Compound & Symmetry & Method & Result \\
\hline
CrOTe₂Y & C2/m & r2SCAN & number of electrons in occupied 4d states per Y atom 1.5; DOS-weighted average of E − E_F over occupied Y 4d states -4.47 eV; number of electrons in occupied 3d states per Cr atom 4.7; DOS-weighted average of E − E_F over occupied Cr 3d states -2.46 eV; number of electrons in occupied 2p states per O atom 4.9; DOS-weighted average of E − E_F over occupied O 2p states -5.15 eV \\
Al₄Mn & Cm & r2SCAN & number of electrons in occupied 3d states per Mn atom 6.1; DOS-weighted average of E − E_F over occupied Mn 3d states -2.17 eV; number of electrons in occupied 3p states per Al atom 2.2; DOS-weighted average of E − E_F over occupied Al 3p states -4.33 eV \\
Ag₂Br₆IRb & P1 & r2SCAN+rVV10 & number of electrons in occupied 4p states per Br atom 5.4; occupied Br 4p band center relative to the valence band maximum -2.17 eV \\
As₂BiP₃Sc₆ & C2/m & r2SCAN & number of electrons in occupied 3d states per Sc atom 1.8; number of electrons in occupied 6s states per Bi atom 1.6; DOS-weighted average of E − E_F over occupied Bi 6s states -10.92 eV; number of electrons in occupied 6p states per Bi atom 3.8; DOS-weighted average of E − E_F over occupied Bi 6p states -2.28 eV; number of electrons in occupied 4s states per As atom 1.6 \\
Bi₂S₂Se & R3̄m & r2SCAN+rVV10 & number of electrons in occupied 6s states per Bi atom 2.0; occupied Bi 6s band center relative to the valence band maximum -10.13 eV; number of electrons in occupied 6p states per Bi atom 2.2; number of electrons in occupied 4p states per Se atom 4.7; occupied Se 4p band center relative to the valence band maximum -2.17 eV; number of electrons in occupied 3p states per S atom 4.6 \\
Cu₂KMg₂O₁₂V₃ & C2/c & r2SCAN+U & number of electrons in occupied 3p states per K atom 5.9; occupied K 3p band center relative to the valence band maximum -11.32 eV; number of electrons in occupied 3d states per Cu atom 9.2; occupied Cu 3d band center relative to the valence band maximum -3.29 eV; number of electrons in occupied 3d states per V atom 2.9; occupied V 3d band center relative to the valence band maximum -3.36 eV \\
F₉GaSc₂ & P3̄m1 & r2SCAN & number of electrons in occupied 2p states per F atom 5.6; occupied F 2p band center relative to the valence band maximum -1.35 eV \\
BaIn2Ge2 & I4/mmm & r2SCAN & number of electrons in occupied 4s states per Ge atom 1.5; DOS-weighted average of E − E_F over occupied Ge 4s states -8.07 eV; number of electrons in occupied 4p states per Ge atom 2.9; DOS-weighted average of E − E_F over occupied Ge 4p states -2.66 eV \\
In₁₂MgSr₂ & P4/nbm & r2SCAN & number of electrons in occupied 5s states per In atom 1.2; DOS-weighted average of E − E_F over occupied In 5s states -5.47 eV; number of electrons in occupied 5p states per In atom 2.2; DOS-weighted average of E − E_F over occupied In 5p states -2.87 eV \\
CuPd₂Te₄ & C2/m & r2SCAN & number of electrons in occupied 3d states per Cu atom 9.7; DOS-weighted average of E − E_F over occupied Cu 3d states -3.06 eV; number of electrons in occupied 4d states per Pd atom 9.2; DOS-weighted average of E − E_F over occupied Pd 4d states -3.64 eV; number of electrons in occupied 5s states per Te atom 1.9; DOS-weighted average of E − E_F over occupied Te 5s states -11.78 eV \\
NiC₄O₄·4H₂O & C2/c & r2SCAN+U+rVV10 & number of electrons in occupied 2p states per O atom 4.9; occupied O 2p band center relative to the valence band maximum -4.86 eV \\
GaMn₂MoN & P4/mmm & r2SCAN & number of electrons in occupied 4d states per Mo atom 5.2; DOS-weighted average of E − E_F over occupied Mo 4d states -3.02 eV; number of electrons in occupied 3d states per Mn atom 5.6; DOS-weighted average of E − E_F over occupied Mn 3d states -3.10 eV; number of electrons in occupied 4s states per Ga atom 1.2; DOS-weighted average of E − E_F over occupied Ga 4s states -7.74 eV \\
Cu₄F₇Tl & Immm & r2SCAN+U & number of electrons in occupied 6s states per Tl atom 1.9; DOS-weighted average of E − E_F over occupied Tl 6s states -4.38 eV; number of electrons in occupied 6p states per Tl atom 0.4; DOS-weighted average of E − E_F over occupied Tl 6p states -5.51 eV; number of electrons in occupied 3d states per Cu atom 9.5; DOS-weighted average of E − E_F over occupied Cu 3d states -3.01 eV \\
TlCaIn2Br5 & Cmc21 & r2SCAN+rVV10 & number of electrons in occupied 4p states per Br atom 5.5; occupied Br 4p band center relative to the valence band maximum -2.49 eV \\
LaMnSbO & P4/nmm & r2SCAN & number of electrons in occupied 5d states per La atom 1.4; occupied La 5d band center relative to the valence band maximum -4.07 eV; number of electrons in occupied 4f states per La atom 0.2; occupied La 4f band center relative to the valence band maximum -3.22 eV; number of electrons in occupied 3d states per Mn atom 5.5; occupied Mn 3d band center relative to the valence band maximum -3.23 eV \\
Tl5S2I & I4/mcm & r2SCAN+rVV10 & number of electrons in occupied 6s states per Tl atom 1.8; occupied Tl 6s band center relative to the valence band maximum -4.81 eV; number of electrons in occupied 6p states per Tl atom 1.1; number of electrons in occupied 3p states per S atom 4.6; occupied S 3p band center relative to the valence band maximum -2.02 eV; number of electrons in occupied 5p states per I atom 5.1 \\
Tl₂Fe(SO₄)₂·6H₂O & P2₁/c & r2SCAN+U & number of electrons in occupied 6s states per Tl atom 2.0; occupied Tl 6s band center relative to the valence band maximum -4.00 eV; number of electrons in occupied 6p states per Tl atom 0.4; occupied Tl 6p band center relative to the valence band maximum -4.69 eV; number of electrons in occupied 3d states per Fe atom 6.2; occupied Fe 3d band center relative to the valence band maximum -3.09 eV \\
BiRhSn & F4̄3m & r2SCAN & number of electrons in occupied 6s states per Bi atom 1.7; DOS-weighted average of E − E_F over occupied Bi 6s states -11.38 eV; number of electrons in occupied 6p states per Bi atom 3.0; DOS-weighted average of E − E_F over occupied Bi 6p states -3.77 eV \\
Ba4CeTh3As8 & R-3m & r2SCAN+rVV10 & number of electrons in occupied 5f states per Th atom 0.5; occupied Th 5f band center relative to the valence band maximum -0.76 eV; number of electrons in occupied 4s states per As atom 1.6; occupied As 4s band center relative to the valence band maximum -9.20 eV; number of electrons in occupied 4p states per As atom 4.2; occupied As 4p band center relative to the valence band maximum -1.24 eV \\
InRh₂Ti & P4/mmm & r2SCAN & number of electrons in occupied 4d states per Rh atom 8.4; DOS-weighted average of E − E_F over occupied Rh 4d states -3.09 eV; number of electrons in occupied 3d states per Ti atom 2.7; DOS-weighted average of E − E_F over occupied Ti 3d states -3.09 eV; number of electrons in occupied 5s states per In atom 1.0; DOS-weighted average of E − E_F over occupied In 5s states -6.93 eV \\
VPd6Sn & P4/mmm & r2SCAN & number of electrons in occupied 3d states per V atom 3.6; DOS-weighted average of E − E_F over occupied V 3d states -2.00 eV; number of electrons in occupied 4d states per Pd atom 9.3; DOS-weighted average of E − E_F over occupied Pd 4d states -3.04 eV; number of electrons in occupied 5s states per Sn atom 1.4; DOS-weighted average of E − E_F over occupied Sn 5s states -7.77 eV \\
Ta4Fe7Ge6 & Im-3m & r2SCAN & number of electrons in occupied 4p states per Ge atom 3.1; DOS-weighted average of E − E_F over occupied Ge 4p states -4.36 eV \\
GeLaRh & P2₁/c & r2SCAN & number of electrons in occupied 5d states per La atom 2.0; DOS-weighted average of E − E_F over occupied La 5d states -2.56 eV; number of electrons in occupied 4f states per La atom 0.2; DOS-weighted average of E − E_F over occupied La 4f states -1.87 eV; number of electrons in occupied 4d states per Rh atom 8.4; DOS-weighted average of E − E_F over occupied Rh 4d states -2.75 eV \\
BaTe₈Zr₄ & R3̄m & r2SCAN+rVV10 & number of electrons in occupied 5p states per Ba atom 6.0; DOS-weighted average of E − E_F over occupied Ba 5p states -14.43 eV; number of electrons in occupied 4d states per Zr atom 2.9; DOS-weighted average of E − E_F over occupied Zr 4d states -3.04 eV; number of electrons in occupied 5s states per Te atom 1.8; DOS-weighted average of E − E_F over occupied Te 5s states -11.52 eV \\